Calculated properties

BeSiP2 in Pna21 by DFT-r2SCAN → ρ_calc 2.46 g cm⁻³, energy above the convex hull of competing phases 13 meV atom⁻¹, E_coh per atom 4.25 eV per atom
Nb6Ni16Si7 in Fm-3m by DFT-r2SCAN → ρ_calc 8.07 g cm⁻³, energy above the convex hull of competing phases -61 meV atom⁻¹, E_coh per atom 5.64 eV per atom, total DOS at the Fermi energy 0.63 per eV per atom
ZnSmAsO in R-3m by HSEsol → ρ_calc 7.18 g cm⁻³, energy above the convex hull of competing phases 14 meV atom⁻¹
bismuth trioxide in P2/c by r2SCAN+D4 → ρ_calc 9.41 g cm⁻³; vs lab value: Bi2O3 (P21/c): density 9.33 g/cm³ (296.45 K)
NiFe2Si3 in P2_12_12_1, no spin by DFT-r2SCAN → ρ_calc 6.57 g cm⁻³, E_coh per atom 5.02 eV per atom
SnHfN2 in R3m by r2SCAN+rVV10 → ρ_calc 8.78 g cm⁻³, energy above the convex hull of competing phases 303 meV atom⁻¹, E_coh per atom 5.78 eV per atom
4H-ZnS in P63mc by DFT-r2SCAN → ρ_calc 4.13 g cm⁻³, energy above the convex hull of competing phases -598 meV atom⁻¹, E_coh per atom 3.19 eV per atom; vs lab value: ZnS (phase not stated): cohesive energy 602 kJ/mol (heats of formation); ZnS (β, hexagonal 6mm, P63mc): density 4.1 g/cm³ (single crystal)
Ti8Cu6LaO24 in Pmmm by DFT-r2SCAN → ρ_calc 5.30 g cm⁻³, E_coh per atom 5.93 eV per atom
HfPb2O6 in P2_1/c by r2SCAN+rVV10 → ρ_calc 10.01 g cm⁻³, energy above the convex hull of competing phases 24 meV atom⁻¹, E_coh per atom 5.28 eV per atom
La4ThSe4S4 in I-4 by r2SCAN+rVV10 → ρ_calc 5.95 g cm⁻³, E_coh per atom 5.92 eV per atom
Ac3BSe6 in Cmc2_1 by DFT-r2SCAN → ρ_calc 6.31 g cm⁻³, energy above the convex hull of competing phases 99 meV atom⁻¹, E_coh per atom 4.95 eV per atom
V19TiO20 in P-1 by r2SCAN+U → ρ_calc 5.46 g cm⁻³, energy above the convex hull of competing phases 36 meV atom⁻¹
LiBi3O8 in P21/c by DFT-r2SCAN → ρ_calc 8.04 g cm⁻³, energy above the convex hull of competing phases 79 meV atom⁻¹, E_coh per atom 3.63 eV per atom
MgCa2Cl6 in C2/m by r2SCAN+rVV10 → ρ_calc 2.30 g cm⁻³, E_coh per atom 4.14 eV per atom
CrFe3La2Ba4O12F2 in Pmma by r2SCAN+U → ρ_calc 6.24 g cm⁻³, energy above the convex hull of competing phases 8 meV atom⁻¹
Lu8Si8O27 in P1 by DFT-r2SCAN → ρ_calc 6.21 g cm⁻³, energy above the convex hull of competing phases 39 meV atom⁻¹, E_coh per atom 6.84 eV per atom
Fe5MgO9 in P2_1/c by r2SCAN+U → ρ_calc 4.91 g cm⁻³, energy above the convex hull of competing phases 47 meV atom⁻¹
NiAs2O4 in P4_2/mbc by r2SCAN+U+rVV10 → ρ_calc 4.78 g cm⁻³, energy above the convex hull of competing phases -39 meV atom⁻¹
Mo6YbS8 in R-3 by DFT-r2SCAN → ρ_calc 6.06 g cm⁻³, energy above the convex hull of competing phases -27 meV atom⁻¹, E_coh per atom 5.00 eV per atom, total DOS at the Fermi energy 0.79 per eV per atom
AlLaF6 in R-3 by DFT-r2SCAN → ρ_calc 5.11 g cm⁻³, energy above the convex hull of competing phases 40 meV atom⁻¹, E_coh per atom 5.75 eV per atom
MnZnTeO6 in P4_2nm by r2SCAN+U → ρ_calc 6.09 g cm⁻³, energy above the convex hull of competing phases 10 meV atom⁻¹
Zn5Cd2Cu2GeS10 in Pmm2 by r2SCAN+rVV10 → ρ_calc 4.45 g cm⁻³, energy above the convex hull of competing phases 33 meV atom⁻¹, E_coh per atom 3.45 eV per atom
Ga2Ni3GeSi3 in P3m1 by DFT-r2SCAN → ρ_calc 6.29 g cm⁻³, energy above the convex hull of competing phases 60 meV atom⁻¹, E_coh per atom 4.47 eV per atom, total DOS at the Fermi energy 0.23 per eV per atom
Ru2Ga2Al in I4/mmm by DFT-r2SCAN → ρ_calc 8.94 g cm⁻³, energy above the convex hull of competing phases 54 meV atom⁻¹, E_coh per atom 4.87 eV per atom, total DOS at the Fermi energy 0.34 per eV per atom